Computed values

At the B2GP-PLYP-D3(BJ)//ωB97X-D3(BJ) level, the gas-phase dissociative ionization e⁻ + 1,3-C4F6 → CF2CFCCF2⁺ + F + 2 e⁻ (parent molecule: hexafluoro-1,3-butadiene) (remark: this method's mean absolute error is over its lab check's limit) shows a minimum energy thermochemically required for the reaction at 0 K of 12.87 eV. At the r2SCAN+rVV10 level, an N atom (in a molecule with no bond to the surface; bonded to 2 C and Zr; one of 4 alike) of intact adsorbed Zr(NMe2)4 on CH3-terminated amorphous SiO2 (4.1 Si-CH3 nm⁻²) (adsorption density 0.69 nm⁻²) (remark: one small patch, and a learned potential made the glass) shows an internuclear distance of the nitrogen-carbon bond of 1.45 Å, an internuclear distance of the nitrogen-zirconium bond of 2.06 Å and a height above the topmost non-hydrogen atom of the adsorbate-free surface of 3.1 Å. According to rev-vdW-DF2, the (112) surface plane of tantalum trialuminide (Al3Ta) (I4/mmm) (axes: 3.8 × 3.8 × 8.6 Å) (remark: not checked against measurements) has a vacuum work function of 4.52 eV. In the lab, Al3Ta (phase not stated) shows a work function of 3 eV (1500 K, approximate). At the RPBE//rev-vdW-DF2 level, *TiNI2 → *TiNI + *I on the N/Ti-terminated TiN(100) facet (remark: this method puts whole depositions too far uphill) shows a Δ_rE for separately adsorbed species of 0.82 eV. At the RPBE on r2SCAN geometries level, Ti on W's site at the stacking fault on (110) in WSi2 (I4/mmm) (with a shift of 1/4[1-11]) (remark: not checked against measurements) shows a ΔE_seg (site adjacent to the fault plane, nearest position, negative = segregation favored) of -0.293 eV. According to HSE06 on r2SCAN geometries, an O atom (bonded to 3 In; 2.98 Å from the defect) at an O vacancy (charge 0; the missing O was bonded to 2 In and 1 Ga; nearest metals Ga at 1.6 Å, In at 1.8 Å, In at 1.9 Å, In at 3.1 Å and Ga at 3.3 Å) in amorphous 4:2:3 indium-gallium-zinc oxide (remark: such values missed their lab check; a learned potential made the glass) has a ¹⁷O quadrupolar coupling constant C_Q of 4.70 MHz. According to rev-vdW-DF2//r2SCAN+rVV10, the reaction HF(g) → HF(surface, split or whole) on hydroxylated monoclinic HfO2 (001) surface with 7.6 bridging OH/nm², after uptake of 7.6 HF/nm² (1.05 nm² supercell) (remark: not checked against measurements; a rebuilt layer, which a real surface needn't reach) has a ΔE_r averaged over coverage from 0 to this value of -1.29 eV and a mean ΔE_rxn from 5.7 nm⁻² up to this coverage of -1.08 eV. According to LAK on r2SCAN geometries, an In atom (bonded to 5 O; 2.84 Å from the defect) at an O vacancy holding one H (charge +1; as H on metal; the missing O was bonded to 2 In, 1 Ga and 1 Zn; nearest metals Ga at 1.8 Å, Zn at 2.2 Å, In at 2.6 Å, In at 2.8 Å and Ga at 3.3 Å) in melt-quenched amorphous InGaZnO4 (quench rate 270 K/ps) (remark: such values missed their lab check, which had only other elements; a learned potential made the glass) has a QCC C_Q for In-115 of -318 MHz. At the r2SCAN+rVV10 with PBEsol's Born charges and ε∞ level, Be-substituted rocksalt MgO (1 Be_Mg per 16-f.u. cell) ((001) film clamped to the lattice of NbN, space group Cm, pseudocubic axes a ≤ b, single domain at 0 K and fixed strain) (remark: not checked against measurements; r2SCAN+rVV10 missed a lab check of how strain shifts anatase's soft mode; r2SCAN+rVV10 misses the rise in permittivity seen in real (Be,Mg)O films) shows an out-of-plane induced polarization at 1 MV/cm (softer sense) of 0.56 μC/cm² and a volumetric energy storage density (ESD) at 1 MV/cm across the film thickness in the softer bias polarity of 0.28 J/cm³. At the LDA level, polar Pca2₁ Hf0.5Zr0.5O2 containing Be on 3.12% of cation sites together with compensating O-site vacancies on 1.56% of O sites (stress-free, one Zr16Hf15BeO63 SQS, homogeneous ferroelectric reversal along the tetragonal-mediated path) (remark: not checked against measurements) shows a ferroelectric switching barrier of 34.9 meV per formula unit, a total energy change on polarization reversal with the dopant configuration frozen of 15.5 meV per formula unit and a half of the polarisation reversal 2P_s along the c-axis of 49.5 μC/cm². At the harmonic transition-state theory on RPBE//rev-vdW-DF2 level, the reaction Si2Cl6* → 2 SiCl3* on Si-terminated hexagonal MoSi2(10-11) (remark: a lower path, on which other bonds change too, may exist; only an estimate, as no saddle converged; the reactant is unbound in this method, so this means little) shows a log₁₀ of the forward rate constant k_f (s⁻¹) at 200 °C of -5.6, a log₁₀ of the forward rate constant k_f (s⁻¹) at 300 °C of -2.3 and a log₁₀ of the forward rate constant k_f (s⁻¹) at 400 °C of 0.0. According to optB88-vdW//rev-vdW-DF2, CH3CHCH2 adsorbed on Co(0001) (remark: the same calculation in rev-vdW-DF2 missed its lab check on binding energies) has a G_ads (harmonic), 10 Pa, 200 °C of 0.22 eV, a G_ads (harmonic), 10 Pa, 300 °C of 0.49 eV and a G_ads (harmonic), 10 Pa, 400 °C of 0.75 eV. At the a collision-limit estimate on r2SCAN-D4//PBE0-D3(BJ) level, the gas-phase reaction GeMe3(NCO) → GeMe3 + NCO (remark: not checked against measurements) shows a log10 k_∞ (s⁻¹), upper bound, 200 °C of -28.8, a log10 k_∞ (s⁻¹), upper bound, 300 °C of -20.6 and a log10 k_∞ (s⁻¹), upper bound, 400 °C of -14.9. At the r2SCAN level, the Σ17 (530)/[001] symmetric tilt GB in a bcc Fe bicrystal (remark: r2SCAN probably overstates its magnetism) shows a distance from the center of the largest interstitial hole to the nearest nucleus of 2.04 Å. According to r2SCAN+rVV10, the removal of one surface atom as Cu(g) on initially clean Cu(100) after adsorption of 1.0 Cl atoms per nm² (1.01 nm² supercell) (remark: not checked against measurements; an upper bound) has a lowest-energy removal cost among the sites examined, any ligands taken off the surface of 4.54 eV. At the r2SCAN level, polar orthorhombic (Pca21) Hf0.5Zr0.5O2 ((011) film at +1% biaxial strain, one quasi-random Hf16Zr16O64 cell, single domain, axis 1 the long one and 3 along the polarization as counted from fluorite) (remark: not checked against measurements) shows a d33,f along the film normal of -2.43 pm/V. At the r2SCAN-D4/SMD//B3LYP-D4 with 12 explicit outer waters level, the aqueous equilibrium [PdCl(H2O)3]⁺ + Cl⁻ ⇌ [PdCl2(H2O)2] + H2O (remark: the same calculation in ωB97M-V/SMD missed its lab check; the method's mean absolute error on like measurements is 1.9 log units) shows a decadic logarithm of the complexation constant at 25 °C of 3.4. According to rev-vdW-DF2, the reaction Al(CH2CHCH2)(N(CH3)2)* → Al(N(CH3)2)* + CH2CHCH2* on Al/Ni-terminated NiAl(110) (remark: this method puts whole depositions too far uphill) has a Δ_rE for separately adsorbed species of 0.56 eV. According to optB88-vdW//rev-vdW-DF2, Al–CH3 bond cleavage in adsorbed Al(CH3) to give adsorbed fragments on Mo(111) (remark: the same calculation in rev-vdW-DF2 missed its lab check) has an E_TS − E_IS, with the adsorbed reactant as initial state of 0.21 eV. At the transition-state theory on optB88-vdW//r2SCAN+rVV10 (no better than guessing on published processes) level, the initial uptake of tricarbonyl(trimethylenemethane)ruthenium after the inhibitor trimethoxy(propyl)silane (100 Pa; a layer with a one-molecule gap in each cell wherever it stays) on clean (0001) surface of ruthenium in comparison with amorphous Ta2O5 bearing 4.7 OH per square nanometer (P_prec = 10 Pa) (remark: r2SCAN+rVV10 missed its lab check on sticking probabilities; first steps on ideal surfaces, not a film's selectivity; one patch of a glass that a learned potential made; the limits are for a further step that takes 1 s or no time; the slab has a lower form; this approach missed its lab check on selectivity; uptake on Ru(0001) may be too high; uptake on Ta2O5 may be too high) shows a lower limit of log_10[R_uptake(Ru(0001))/R_uptake(Ta2O5)] at 250 °C of 7.4 and a log10(uptake rate on Ru(0001) / uptake rate on Ta2O5) at 250 °C, upper limit of 8.5. According to r2SCAN, a Zn-vacancy complex in elemental silicon (Si) (overall spin moment 0 μB when the defect charge is 0, 1 μB when it is -1) (remark: it has rearranged away from the named sites; this method missed its lab check) has a transition level ε(0/−) measured from the VBM of 0.51 eV and a transition level ε(0/−) measured down from the CBM of 0.26 eV. According to PBEsol + Landauer transport, the fcc Cu(111) / Sc-terminated C15 Al2Sc(111) junction (listed bottom to top, 4:1 surface-cell match, strain ≤ 2.8%, close-packed rows parallel) (remark: the same calculation in r2SCAN missed its lab check on sharp joins of pure metals; an idealized interface) has a specific resistance (resistance × area) of 1.44 fΩ m², a ⟨R⟩ for electrons impinging from the bottom Cu lead of 68.0 %, an average reflection probability of electrons arriving from the overlying Al2Sc of 34.1 % and a Landauer–Büttiker conductance per unit area of 0.3545 ×10¹⁵ S/m². At the r2SCAN level, an O atom (bonded to 1 In and 3 Zn; 2.89 Å from the defect) (the higher in shift of 2 such) at an O vacancy holding one H (charge +1; as H on metal; the missing O was bonded to 1 In and 4 Zn; nearest metals Zn at 1.8 Å, Zn at 2.2 Å, In at 2.2 Å, Zn at 2.6 Å and Zn at 2.7 Å) in amorphous In-Zn mixed oxide with a molar In-to-Zn ratio of 1:5 (remark: not checked against measurements; a learned potential made the glass; without the cell's charged background, about 0.2 eV higher per unit of positive charge; with the core hole its sign may differ) shows an initial-state O 1s core-level binding energy shift relative to the O average in the defect-free film of 0.30 eV and a change in the atom's initial-state O 1s binding energy on introducing the defect of 0.01 eV. At the r2SCAN-D4/SMD//B3LYP-D4 level, aqueous-phase silicon–oxygen bond scission by HF with H3O⁺ participation in silicon oxynitride modeled as the Si(OSiH3)2(NH2)-OSiH3 cluster (associative mechanism, 3 additional explicit waters, preformed etchant complex at 1 mol/L) (remark: this method missed its lab check; the change with temperature is unreliable; probably overstates the barrier, as another protonated group would leave first) shows a lg(k/s⁻¹) per bond from Eyring theory at 80 °C and c(preassociated etchant) = 1 mol/L of 6.8.